- Sr7NbSi2N9 (space group P2_1/m, No. 11): r²SCAN shear modulus 50.7 GPa, Young's modulus 129 GPa, Poisson ratio 0.27, density 4.73 g/cm³, hydrostatic bulk modulus 91.4 GPa, universal anisotropy index 0.39
- Zn2GaPN4 (space group I-4, No. 82): r²SCAN shear modulus 110 GPa, Young's modulus 279 GPa, Poisson ratio 0.27, density 5.63 g/cm³, hydrostatic bulk modulus 200 GPa, universal anisotropy index 0.79
- La2Cu4AuGe3 (space group P-4m2, No. 115): r²SCAN shear modulus 38.8 GPa, Young's modulus 103 GPa, Poisson ratio 0.33, density 8.54 g/cm³, hydrostatic bulk modulus 103 GPa, universal anisotropy index 0.36
- Y2ScIn9 (space group P4/mmm, No. 123): r²SCAN shear modulus 27.1 GPa, Young's modulus 70.9 GPa, Poisson ratio 0.31, density 7.26 g/cm³, hydrostatic bulk modulus 61.5 GPa, universal anisotropy index 0.01
- Sr2MnPdO6 (space group R-3): r2SCAN+U shear modulus 66.8 GPa, Young's modulus 177 GPa, Poisson ratio 0.32, density 6.14 g/cm³, hydrostatic bulk modulus 164 GPa, universal anisotropy index 0.48
- Sc7In3 (space group Immm): r²SCAN shear modulus 43.5 GPa, Young's modulus 108 GPa, Poisson ratio 0.24, density 4.72 g/cm³, hydrostatic bulk modulus 68.7 GPa, universal anisotropy index 0.29
- ZrNiAs2 (space group P4/nmm): r²SCAN shear modulus 64.5 GPa, Young's modulus 168 GPa, Poisson ratio 0.30, density 7.65 g/cm³, hydrostatic bulk modulus 138 GPa, universal anisotropy index 0.11
- Y4TiIr5 (space group P4/mmm, No. 123): r²SCAN shear modulus 58.8 GPa, Young's modulus 156 GPa, Poisson ratio 0.33, density 12 g/cm³, hydrostatic bulk modulus 152 GPa, universal anisotropy index 0.05
- Sr3Sb2Te2S4 (space group R-3m): r2SCAN+rVV10 shear modulus 24.0 GPa, Young's modulus 59.8 GPa, Poisson ratio 0.24, density 4.69 g/cm³, hydrostatic bulk modulus 37.6 GPa, universal anisotropy index 0.99
- MgGaAlS4 (space group I-4, No. 82): r²SCAN shear modulus 24.2 GPa, Young's modulus 61.5 GPa, Poisson ratio 0.27, density 2.67 g/cm³, hydrostatic bulk modulus 44.5 GPa, universal anisotropy index 1.3
- Sc3MgRh4 (space group R-3m, No. 166): r²SCAN shear modulus 64.5 GPa, Young's modulus 169 GPa, Poisson ratio 0.31, density 7.38 g/cm³, hydrostatic bulk modulus 144 GPa, universal anisotropy index 0.06
- Ni2RhGe (space group Fmmm, No. 69): r²SCAN shear modulus 79.8 GPa, Young's modulus 213 GPa, Poisson ratio 0.33, density 10 g/cm³, hydrostatic bulk modulus 215 GPa, universal anisotropy index 0.48